First-principles data

Crystal, Symmetry, Case, Method, Remark, Result
SnPbSe2, "P4/mmm, No. 123", +1.6% biaxial strain in the (001) plane, r2SCAN+SOC, -, total energy per atom referenced to zero strain 5.915 meV per atom; half-trace of the in-plane stress tensor (compression negative) 2.049 GPa
Cu3La2Si, "Pmm2, No. 25", -, PBEsol, -, B0 80 GPa
Rb2MoCl4Br2, I4/mmm, -, r2SCAN+SOC, -, net spin moment 0.22 Bohr magnetons per atom
YCo2SiAs, I4mm, -, r²SCAN, -, frequency of the lowest Γ-point optical mode (negative values denote imaginary frequencies) 157.0 1/cm
Ni2NbMg, "P4/mmm, No. 123", -, LDA, without LO-TO splitting, highest-frequency Γ mode without LO–TO splitting 304 1/cm
TaPt5, C2/m, +3% biaxial strain in the (001) plane, r²SCAN, without LO-TO splitting, highest-frequency Γ mode without LO–TO splitting 178 1/cm
NiPtMo2, "Cmmm, No. 65", -, LDA, -, DOS within ~0.2 eV of EF 0.890 states/eV per atom; avg. Fermi velocity vF 3.532 10⁵ m/s
Al3Ta4, "P6/mmm, No. 191", -, PBEsol, -, DOS within ~0.2 eV of EF 0.812 states/eV per atom
GaSnNaF6, "P3, No. 143", -, r2SCAN+rVV10, without LO-TO splitting, highest-frequency Γ mode without LO–TO splitting 532 1/cm
ZrWS2Se2, "P3m1, No. 156", -, LDA, -, DOS within ~0.2 eV of EF 0.280 states/eV per atom
MgMnO3, R-3, -, PBEsol+DMFT, not the ground state, maximum long-time d-shell magnetic moment in the paramagnetic phase 2.959 μB; largest instantaneous d-shell magnetic moment 3.158 μB
In2TiY2, "Immm, No. 71", on the lattice of Y2ScIn2, r²SCAN, -, avg. NN distance rNN 3.049 Å; average Ti-site bond length (4 nearest neighbors) 2.910 Å
InTlSr2BrCl5, "P1, No. 1", -, r²SCAN, -, V/N 34.7 Å³/atom
TaRbF3, "Pm-3m, No. 221", -, PBEsol, -, elastic stiffness coefficient c11 141.1 GPa; elastic stiffness coefficient c12 57.15 GPa; elastic stiffness coefficient c44 -11.15 GPa
In7N2P5, "R3m, No. 160", -, LDA, doubtful: it includes the strain energy of another functional's geometry, ΔHf -0.08 eV atom⁻¹
Zn5BeTe6, "P3m1, No. 156", -, WC, doubtful: it includes the strain energy of another functional's geometry, ΔHf -0.38 eV atom⁻¹